Calculated properties

C_O with added H near the a-Al2O3/a-In3GaZn2O8 interface, a-Al2O3 side of interface 1, d = 0.3 Å / HSE06 (remark: one site in one model) / M_tot (spin) for charge state 0 1 Bohr magnetons / highest Hirshfeld atomic spin density, on C, q = 0 0.54 Bohr magnetons
scandium-doped wurtzite Zn0.67Mg0.33O (8.33% of the cation sites) with 4.17% compensating cation vacancies, cell and ions relaxed to zero stress, one Zn26Mg16Sc4O48 SQS cell, single ferroelectric domain / r2SCAN+rVV10 (remark: not checked against measurements; functionals disagree widely) / piezoelectric constant e33 2.55 C m⁻²
zinc-blende AlAs (F-43m), O on As's site, net spin 1 μB at charge 0 and 0 μB at charge -1 / DD-r2SCAN / generalized coordinate change ΔQ, charge states 0/-1 6.82 amu^½ Å / largest single-atom relaxation between charge states 0 and -1 0.73 Å
cubic BN, cobalt at the boron position, charge +1, spin 1/2, about Cs symmetry, nucleus: N with 3 B at 1.52 to 1.56 Å and 1 Co at 1.74 Å, 1.74 Å from the atom with the most spin / DD-PBE0 on HSE06 geometries / ¹⁴N isotropic hyperfine coupling constant 10.2 MHz / dipolar hyperfine coupling T of ¹⁴N (A∥ = A_iso + 2T) 8.19 MHz / e²Qq/h (¹⁴N) -0.77 MHz / Voronoi atomic spin population ρ 0.117 electrons
the gas-phase protolysis Rh(MeCp)(chd) + CH3OH → Rh(CH3O)(chd) + MeCpH, MeCpH: 1-methylcyclopentadiene, chd: 1,3-cyclohexadiene / PBE0-D3(BJ)//ωB97X-D3(BJ) (remark: the same calculation in ωB97M-V missed its lab check on activation energies; the saddle lies below the separated products) / H(TS) − H(separated reactants) at 298 K on the singlet (S = 0) surface 122.8 kJ/mol
am-InGaZnO4 with a surface OH concentration of 6.9 per nm², Ga atom (in C2H5Ga; bonded to C, and to 3 O of the surface) of the adsorbed product of the step O-H* + O-GaEt2* → (O)2GaEt* + C2H6 (earlier: GaEt3 binds at O-H and loses Et as C2H6), areal coverage of 0.86 per square nanometer / r2SCAN ΔSCF on r2SCAN+rVV10 geometries (remark: its lab check passed, but had no case like this; one small patch, and a learned potential made the glass; the surface is metastable, as it has a lower form; the product may have lower forms) / ΔBE(Ga 2p3/2) vs. the substrate peak 0.38 eV / Ga 2p3/2 CLS in the initial-state approximation, relative to the substrate peak 0.25 eV / final-state relaxation term in BE(Ga 2p3/2) − BE(substrate Ga 2p3/2) 0.13 eV
amorphous In-Ga-Zn oxide (In:Ga:Zn = 2:1:3), Zn atom (neighbours O at 1.94, 1.97 and 2.03 Å; H at 1.67 Å; nearest metal Zn at 2.91 Å; 1.67 Å from the defect) at interstitial H (charge -1; as H on metal; nearest metals Zn at 1.7 Å, Ga at 1.8 Å, In at 2.6 Å, Ga at 3.0 Å and Zn at 3.0 Å) / r2SCAN ΔSCF (remark: not checked against measurements; a learned potential made the glass; usually not the lowest form at this charge; without the cell's charged background, about 0.2 eV higher per unit of positive charge) / Zn 2p binding energy relative to the average for zinc in the defect-free film -0.03 eV
ordered Hf0.5Zr0.5O2 (No. 7), magnesium at the hafnium position next to a missing oxygen atom, O site, 2 Hf + 1 Zr neighbours at a mean 2.11 Å, net moment 1 μB at charge +1 and 0 μB at charge 0 / r2SCAN (remark: one charge is never the lowest (negative U); the host also self-traps holes; such energies were too low in their lab check) / vertical optical ionization energy, hole to the valence band, initial charge state +1 1.22 eV
amorphous oxide of Ga and Zn in the atomic ratio 5:1, Ga atom (neighbours O at 1.85, 1.89, 1.92, 1.93 and 2.14 Å; nearest metal Ga at 2.90 Å; 6.91 Å from the defect) at an O vacancy holding one H (charge 0; as H on metal; the missing O was bonded to 2 Ga and 1 Zn; nearest metals Ga at 1.6 Å, Zn at 2.1 Å, Ga at 2.8 Å, Ga at 3.1 Å and Ga at 3.2 Å) / HSE06 on r2SCAN geometries (remark: not checked against measurements; a learned potential made the glass; this method's Ga and In couplings were 30 to 70% too small in two measured radicals; the isotropic part lacks core polarization; this form is never the stable one in HSE06) / a_iso for ⁶⁹Ga 93.0 MHz / ⁶⁹Ga principal HFCC (smallest in magnitude) 90.0 MHz / intermediate-magnitude principal value of the ⁶⁹Ga hyperfine tensor 91.0 MHz / largest-magnitude ⁶⁹Ga A-tensor principal component 99.0 MHz
gas-phase reaction Ta(CH3O)2I3 + CH3OH → Ta(CH3O)3I2 + HI / transition-state theory with Eckart tunneling on PBE0-D3(BJ)//ωB97X-D3(BJ) (remark: the same calculation in ωB97M-V missed its lab check on rates; overstated, as the saddle lies below the reactants) / log₁₀ of the rate coefficient in cm³ molecule⁻¹ s⁻¹ at 100 °C in the high-pressure limit -15.1 / log₁₀ of the rate coefficient in cm³ molecule⁻¹ s⁻¹ at 200 °C in the high-pressure limit -15.0 / log₁₀ of the rate coefficient in cm³ molecule⁻¹ s⁻¹ at 300 °C in the high-pressure limit -15.0 / log₁₀ of the rate coefficient in cm³ molecule⁻¹ s⁻¹ at 400 °C in the high-pressure limit -14.9
clean α-Al2O3(0001) surface, band of the C-H stretch of CH3 bonded to N (the lower in wavenumber of 2 such; 4 modes per cell) at the reacting site after the step SiMe2(NMe2)2 → SiMe2(NMe2)* + NMe2*, computational cell 1.4 nm² in area / r2SCAN+rVV10 (remark: such values missed their lab check in r2SCAN+rVV10; other bonds also changed, which the equation doesn't show; the product may have lower forms) / ω_harm (intensity-weighted mean) 2881 1/cm / anharmonic wavenumber ν̃_anh (Morse approximation) 2752 1/cm / harmonic frequency ω of the deuterated analog (D for H) 2100 1/cm
an O vacancy with added OH near the interface of SiO2 on Si(001) (model 2), 0.8 Å into the Si from interface 1 / r2SCAN (remark: one site in one model; one charge is only metastable; a lower structure may be missing; the same calculation in HSE06 missed its lab check) / Et − Ev (+1/0), Si 0.99 eV / Et − Ev (+1/-1), Si 0.84 eV
Mo(110)-(2×1) with 0.5 ML of O in threefold hollow sites, C atom (in C4H10O3P; bonded to 3 H and C) of reacted BuPO3H2 (split into C4H10O3P (on Mo) and H (on O)), areal coverage of 0.55 per square nanometer / r2SCAN+rVV10 (remark: other products may be lower) / d_C-H 1.09 Å / C-C bond distance 1.52 Å / height above the topmost non-hydrogen atom of the adsorbate-free surface 4.1 Å
single Ag impurity atom in H-free SiOC glass with 9% C, total cell charge 0, mean over cells of the lowest-energy site / r2SCAN (remark: this method missed its lab check; the glass is a bond-switching model) / minimum interatomic distance to Ag 2.79 Å
a-InGaZnO (In:Ga:Zn = 3:1:2), Zn atom (bonded to 4 O; 2.45 Å from the defect) at interstitial H (charge +1; as a hydroxyl; nearest metals Zn at 2.4 Å, Zn at 2.5 Å, Zn at 2.7 Å, Zn at 2.8 Å and Ga at 3.1 Å) / r2SCAN (remark: not checked against measurements; a learned potential made the glass; without the cell's charged background, about 0.2 eV higher per unit of positive charge; with the core hole its sign may differ) / ΔEB(Zn 1s, initial state) with respect to the pristine-film Zn average 0.28 eV / initial-state chemical shift of the Zn 1s XPS binding energy from the same atom's defect-free value 0.03 eV
a single Si adatom on monolayer MoTe2 / r2SCAN+rVV10 (remark: functionals disagree on its spin) / nearest Te neighbor distance at the minimum-energy binding site 2.54 Å / vertical adatom height in the most favourable adsorption site, referenced to the clean surface's outermost atom 2.46 Å / Bader charge at the lowest-energy site 0.16 e / magnitude of the Hirshfeld atomic spin population N↑ − N↓ of the adatom at the minimum-energy site 1.32 Bohr magnetons